Calculated properties

* W-for-Al substitution at the metastable form of the commensurate interface of RuAl(110) with O-terminated low-quartz SiO2(0001), one solute atom per 1.26 nm², matched at 10:6 surface cells, rotated by 0°, SiO2 strained by 1.1% and -1%: PBEsol (remark: not checked against measurements; an idealized interface, with no sites tried inside the SiO2; the partner has distorted; the clean interface may be only metastable; the interface was relaxed in a higher electronic state) impurity segregation energy at the most favourable site with respect to a substitutional lattice site in bulk RuAl (negative = exothermic) 0.23 eV
* Ti_Al at the Σ5 (210)[001] STGB of CsCl-type RuAl, substituting for Al 3.5 Å from the boundary plane, one solute atom per 1.19 nm²: r2SCAN (remark: not checked against measurements) ΔE_seg from a substitutional site in bulk RuAl (negative = attractive) 0.08 eV